First-principles data

Within rev-vdW-DF2, the band of the antisymmetric N-C stretch of CH3 bonded to N (3 modes per cell) at the reacting site after the step Ge-O-H* + Hf(NMe2)4 → Ge-O-Hf(NMe2)3* + HNMe2 (earlier: GeCl4 binds at O-H and loses Cl as HCl, then H2O replaces the grafted group's Cl with OH, releasing HCl (three times)) on α-cristobalite SiO2(101) with 4.9 single silanols per nm² (1.6 nm² cell) (remark: not checked against measurements; the product may have lower forms) is found to have an infrared intensity (per cell, field normal to the surface) of 2.9 km/mol. Within r2SCAN+rVV10, the band of the scissor of NH2 bonded to Si (4 modes per cell) at the reacting site after the step N-H* + HfCl4 → N-HfCl3* + HCl on β-Si3N4(10-10) with 4.5 NH2/nm² and 4.5 NH/nm² (1.3 nm² cell) (remark: not checked against measurements; the product may have lower forms) is found to have an infrared intensity (per cell, field normal to the surface) of 50 km/mol.